PET-OMAD-S (machine-learned potential) run on yttrium scandium nitride (Y₂Sc₅N₇) (R3̄m, #166), ε_biax = -1.5% in the (0001) plane finished: strain energy = 7.717 meV atom⁻¹, mean in-plane normal stress in the tension-positive convention = -7.039 GPa
PBEsol run on Y3Si6N11 (P4bm), +1% biaxial strain in the (001) plane finished: strain energy = 2.561 meV atom⁻¹, mean in-plane normal stress in the tension-positive convention = 3.570 GPa
SevenNet-l3i5+D3(BJ) (machine-learned potential) run on Cs3BrI2 (C2/m), +3% biaxial strain in the (010) plane, other dimensions held finished: strain energy = 6.524 meV atom⁻¹, mean in-plane normal stress in the tension-positive convention = 0.685 GPa
PBE run on hafnium zirconium oxide (HfZr₃O₈) (Pmm2, #25), ε_biax = +0.8% in the (100) plane finished: strain energy = 1.089 meV atom⁻¹, mean in-plane normal stress in the tension-positive convention = 1.825 GPa